At the PBE+D3(BJ) level, WMoS3Te (P3m1) (ε_biax = -0.8% in the (0001) plane) shows a V/N of 18.7 Å^3/atom.
According to WC, LuScSi2O7 (C2) (under +1.8% shear between [010] and [001]) has an electron effective mass of 2.00 mₑ.